According to DFT (PBEsol), Ga3ZnTi2 in Cmmm has a θ_D from elastic constants of 453.6 K.